Simulation summary

| Compound | Space group | Case | Functional | Remark | Result |
|---|---|---|---|---|---|
| Ga3≡N• dangling bond near the Al2SiO5/GaN(0001) interface | - | 1.0 Å into the GaN from interface 2, the N face, (000-1), of GaN against Al2SiO5, total charge 0, reaction: N• + H2 → N-H + H | HSE06 | one path at one site in one model; not checked against measurements | forward barrier 0.24 eV; reverse barrier 0.67 eV; reaction energy (final less initial state) -0.43 eV |
| an O vacancy with added F near the interface of orthorhombic Hf0.5Zr0.5O2(100) on amorphous SiO2 | - | 0.3 Å into the orthorhombic Hf0.5Zr0.5O2 from interface 1 | TASK | one site in one model; shallow levels aren't counted | stable charge across the gap of orthorhombic Hf0.5Zr0.5O2 1 e |
| reaction Ru(EtCp)2(g) + 5/2 CH3OH(g) → Ru(s) + 7 C2H4(g) + 5/2 CO(g) | - | - | optB88-vdW//rev-vdW-DF2 | this method missed its lab check, putting depositions too far uphill | electronic reaction energy 5.80 eV; reaction free energy with each gas at 1 bar (200 °C) 0.42 eV; reaction free energy with each gas at 1 bar (300 °C) -0.57 eV; reaction free energy with each gas at 1 bar (400 °C) -1.54 eV |
| Pca2₁ HfO2 with 12.5% Fe on cation sites, compensated by vacancies on 3.12% of O sites | - | fully relaxed, one Hf28Fe4O62 SQS, uniform shift-across (SA) switching path through Pbcm, O passing through the cation planes | HSE06 on r2SCAN+rVV10 geometries | includes an atom's hop to another site | computed band gap (at the transition state) 3.60 eV |
| surface reaction MoNF3(ads) → MoNF2(ads) + F(ads) on the Mo/N-terminated (001) plane of β-Mo2N | - | - | rev-vdW-DF2 | this method missed its lab check | activation barrier from the adsorbed reactant 0.80 eV |
| the gas-phase dissociation P(tBu)Cl2 → PCl2 + tBu | - | - | ωB97M-V//ωB97X-D3(BJ) | not checked against measurements | bond dissociation energy at 0 K 2.79 eV |
| gas-phase decomposition of the Ti(SiH3)4⁻ anion to SiH3⁻ and neutral Ti(SiH3)3 | - | - | ωB97M-V//ωB97X-D3(BJ) | not checked against measurements; unsure, as CCSD(T) disagrees | dissociation energy at 0 K 3.29 eV |
| the midpoint of the slip by 1/3[1-100] on (0001) in a random hcp Ru0.917Al0.083 alloy | - | without segregation | RPBE on r2SCAN geometries | not checked against measurements | generalized stacking fault energy 721 mJ/m² |
| bare Cu(111) surface | - | reaction [C6H13S]* + Ru(tmm)(CO)3 → [C6H13S]Ru(tmm)(CO)2* + CO (Ru(tmm)(CO)3 = tricarbonyl(trimethylenemethane)ruthenium) at a full inhibitor layer of hexanethiol (bound by HexSH → C6H13S* + ½ H2; 6.1 per nm²), less one molecule per cell,, in-plane cell area 1.48 nm², pressure of the gas 10 Pa | transition-state theory on optB88-vdW//r2SCAN+rVV10 | not checked against measurements; a structure isn't fully relaxed; from a constrained structure, not a true saddle; with estimated vibrations | Arrhenius activation energy of the reaction from the adsorbed state (250 °C) 3.45 eV; log10 of the rate constant of the reaction from the adsorbed state in s⁻¹ (250 °C) -20.2; log10 of the reaction probability per collision (250 °C) -31.7 |
| SiO2(101) surface in the α-cristobalite phase with a silanol number of 4.9 OH/nm² (single silanols) | - | etch step (*O)3Hf(OH) + HF(g) + H2O(g) → (*O)3HfF + H2O(g) + H2O(g) (HF replacing OH, with H2O as the proton's relay; Hf in place of the reacting Si atom), 1.63 nm² surface cell | HSE06-D3(BJ)//r2SCAN+rVV10 | r2SCAN+rVV10 missed its lab check on barriers; a barrierless path may exist; the saddle may be that of another motion | activation barrier (from an intermediate) 0.60 eV; transition-state energy (relative to the separated reactants) -1.49 eV; reverse barrier (from an intermediate) 0.77 eV; overall barrier (largest rise from any state to a later one, desorption included) 1.61 eV |
| ZrO2:In,Ta (6.25 and 6.25 cat%, respectively) in the monoclinic P21/c phase | - | zero external stress, random alloy modelled by one Zr28In2Ta2O64 SQS | r2SCAN+rVV10 | - | mean static permittivity (at fixed strain) 20.1; lowest principal static permittivity (at fixed strain) 16.3; middle principal static permittivity (at fixed strain) 21.2; highest principal static permittivity (at fixed strain) 22.8 |
| single sodium atom adsorbed on a suspended InSe monolayer | - | - | HSE06 | a carrier spreads over the cell; such sites, shapes and spins missed their lab check | net spin moment (charge 0) 1 μB; distance from the Na atom to its nearest neighbour, Se (charge 0) 2.93 Å; height of the Na atom above the sheet's outer atomic plane (charge 0) 1.78 Å; Bader charge of the Na atom (charge 0) 0.88 e |
| gas-phase electron-impact dissociative ionization SbCl2(SH) + e⁻ → Cl⁺ + SbCl(SH) + 2e⁻ | - | - | CCSD(T)//ωB97X-D3(BJ) | not checked against measurements | thermochemical threshold energy at 0 K 16.24 eV |
| SiC | P6_3mc, #186 | 30° basal-plane Shockley partial, 4H polytype, Burgers vector 1/3⟨1-100⟩, line along ⟨11-20⟩, glide plane (0001), core structure: glide set, with its core atoms paired along the line, dipole array with cores 17 Å apart | HSE06 on r2SCAN geometries | this method missed its lab check; may be wrong, to judge by measurements | highest filled level above the bulk valence band (over both cores, with a bulk gap of 3.14 eV) 0.46 eV; lowest empty level above the bulk valence band (over both cores, with a bulk gap of 3.14 eV) 2.96 eV |
| Cl on O's site in amorphous InGaZnO4 | - | charge -1, as a chloride ion, with two electrons trapped near it, with Cl bonded to Zn at 2.23 Å, In at 2.71 Å, In at 2.76 Å | r²SCAN | a learned potential made the glass | highest harmonic wavenumber of the defect's atoms, with the host held 297 cm-1; Bader charge of that Cl -0.65 e |
| SiClCH3(a) → SiCH3(a) + Cl(a) on the Si-terminated (112) face of the tetragonal polymorph of MoSi2 | - | - | r2SCAN+rVV10//rev-vdW-DF2 | not checked against measurements; the surface itself rearranges | reaction energy (each species adsorbed separately) -0.37 eV |